Calculations on NiRh₇ (Fm3̄m) with r²SCAN yield a C11 of 409 GPa, a C12 of 196 GPa and a C44 of 185 GPa.

With r²SCAN, we obtain for ZrCo₄Sn₆ (I4̄2m) a cell volume per atom of 18.3 Å³ per atom.

With r²SCAN, we obtain for Mg₂Rh₃Si (Cmmm) an interband part of Im ε(ω) at a photon energy of 3 eV of 11 and an interband part of Im ε(ω) at a photon energy of 5 eV of 6.5.

With r²SCAN, we obtain for CaPd₄Sn₆ (I4̄2m) (remark: elastically unstable) a calculated density of 7.86 g/cm^3.